First-principles data

clean GaAs(110) surface, reaction Te (adatom) + As (top layer) → Te (top layer) + As (adatom) (an adatom's exchange into the top layer), 1.35 nm² cell / RPBE//r2SCAN+rVV10 (remark: not checked against measurements) / reaction energy ΔE 0.13 eV
CH₃CH(CH₃)OH(ads) → CH₃C(CH₃)OH(ads) + H(ads) on Mo(110) at a C₆H₆ precoverage of 1.7 nm⁻², 1.75 nm² cell / harmonic transition-state theory on optB88-vdW//rev-vdW-DF2 (remark: the same calculation in rev-vdW-DF2 missed its lab check on clean surfaces' barriers; may be too fast, as any rise to the separated fragments isn't counted) / 200 °C forward rate constant, log10(k/s⁻¹) 3.9 / 300 °C forward rate constant, log10(k/s⁻¹) 5.5 / 400 °C forward rate constant, log10(k/s⁻¹) 6.6
bare Ge(100) p(2×2) surface with tilted dimers, C atom (in CH3; bonded to 3 H, and to Ge of the surface) of reacted Pt(MeCp)Me3 (split into C8H13Pt (on Ge) and CH3 (on Ge)), coverage 0.78 per nm² / r2SCAN ΔSCF on r2SCAN+rVV10 geometries (remark: its lab check passed, but had no case like this; other products may be lower) / C 1s core-level binding energy (CLBE, from the surface's pre-adsorption vacuum level, aligned to one measured peak) 288.42 eV
As2Se3 in C2/m, Nb on As's site, on the 4i site with 6 Se neighbours at a mean 2.68 Å, with the pure elements as reservoirs / HSE06 (remark: a hybrid suits this metal reservoir poorly; not checked against measurements) / defect formation energy of the -2 charge state for EF at the valence band edge -0.09 eV
alpha-quartz silicon(IV) oxide in P3₂21, trigonal, Oᵢ–Zr_Si center, charge +1, spin 1/2, about C1 symmetry, nucleus: Si with 4 O at 1.60 to 1.62 Å, 3.61 Å from the atom with the most spin / r2SCAN on HSE06 geometries (remark: the isotropic part lacks core polarization) / isotropic hyperfine interaction with the ²⁹Si nucleus 1.06 MHz / axial component b of the ²⁹Si hyperfine tensor (A∥ = a + 2b) -0.30 MHz
amorphous oxide with a metal composition of In:Ga:Zn = 5:1:3, O atom (bonded to 1 Ga and 3 Zn; 2.87 Å from the defect) at interstitial H (charge +1; as a hydroxyl; nearest metals Zn at 2.3 Å, Zn at 2.4 Å, Zn at 2.6 Å, In at 2.8 Å and Zn at 3.0 Å) / r2SCAN (remark: not checked against measurements; a learned potential made the glass; without the cell's charged background, about 0.2 eV higher per unit of positive charge; with the core hole its sign may differ) / ΔEB(O 1s, initial state) with respect to the pristine-film O average 0.09 eV / initial-state chemical shift of the O 1s XPS binding energy from the same atom's defect-free value 0.08 eV
amorphous InGaZnO4 with 6.9 OH per nm², band of the umbrella of CH3 bonded to Sn (3 modes per cell) at the reacting site before the step O-SnMe3* + H2O → O-SnMe2(OH)* + CH4 (earlier: SnMe4 binds at O-H and loses Me as CH4), 1.2 nm² cell / PBEsol (remark: such values missed their lab check in r2SCAN+rVV10; one small patch, and a learned potential made the glass) / intensity-weighted band center in the harmonic approximation 1145 cm-1
gallium monophosphide, Ga_P center, in its lowest form at each charge / HSE06 (remark: not checked against measurements) / lowest principal value of the force dipole tensor at defect charge q = -1, Fermi level at the top of the valence band (positive when it dilates the crystal) 0.5 eV / middle eigenvalue of the elastic dipole tensor, charge state -1, EF at the valence band maximum (positive for lattice expansion) 6.8 eV / largest principal value of the elastic dipole tensor in charge state -1 with the Fermi level at the VBM (positive for lattice expansion) 6.8 eV
SiH3(NiPr2) adsorbed on bare rutile TiO2(110), coverage 0.87 per nm², reacted: its Si on 1 O, rearranged, and in the adsorbate 1 Si-H bond opened and 1 N-H bond formed / r2SCAN+rVV10 (remark: not checked against measurements; electrons probably enter the slab's conduction band, so it's sensitive to the cell and method; depends on the slab's thickness; other products may be lower) / energy of reactive adsorption from the gas phase, negative for exothermic adsorption -2.22 eV
Ba-doped monoclinic Hf₀.₅Zr₀.₅O₂ (P21/c) with Ba on 3.12% of cation sites and charge-compensating vacancies on 1.56% of O sites, clamped to the polar phase's (001) plane at +3% biaxial strain, in its own lowest orientation, one quasi-random Zr16Hf15BaO63 cell / r2SCAN+rVV10 (remark: not checked against measurements) / total energy relative to the ferroelectric orthorhombic (Pca2_1) film -81.0 meV per formula unit
β-Si₃N₄(0001) (6.0 OH/nm², 6.0 NH/nm²), ordered monolayer of the aminosilane C10H12F5NSi (O-H* + R-SiMe2(NMe2) → O-SiMe2R* + HNMe2, R = pentafluorophenyl), 2 molecules per nm², 1 per cell / rev-vdW-DF2 / avg. no. of bonds to substrate 1 per molecule / Si_ads–O_surf bond distance 1.66 Å
fourth transition state in the aqueous oxidation of the Cd-Se bond of Cd(OH)(H2O)2-SeH (a cluster model of CdSe) by Br2, 3 further explicit waters, etchant at 1 mol/L, multistep oxidation; at this point: Cd-Br forms / B3LYP-D4/C-PCM / r(Cd–Se_leaving) 2.734 Å / magnitude of the imaginary wavenumber 33 cm-1 / d(Cd–Br) of the forming bond 3.252 Å / angle between the forming bond and the leaving-group bond 54 degrees